Calculated properties

1. Ta [Im-3m], under a constant hydrostatic pressure of 8 GPa, in shear on (112) along [-1-11], other stresses relaxed, stress and strain counted from the hydrostatic state: DFT-r2SCAN stiffness of the softest long-wavelength acoustic mode at a shear strain of 10.5% 30.8 GPa, stiffness of the softest long-wavelength acoustic mode at a shear strain of 14% 19.9 GPa